Calculated properties

When Os2CdZn4Ga (R-3m) (at 8 GPa) is calculated with PBE, the volume is 14.3 Å^3/atom. We ran PBE on monoclinic Sr4RhSbO8 (C2/m, #12) and found that its volume is 15.2 Å^3/atom.